{"compound": "Sr₂CrO₄", "space_group": "Pnma", "method": "r2SCAN+U", "DOS effective mass m_d* of the conduction band [m₀]": 0.72, "conduction-band effective DOS at 300 K [cm⁻³]": 1.5e+19, "energy separation to the next conduction band of the same spin [eV]": 0.25, "energy separation to the opposite-spin conduction band minimum [eV]": 0.61, "hole effective mass [m₀]": 4.6, "valence band DOS mass [m₀]": 3.9}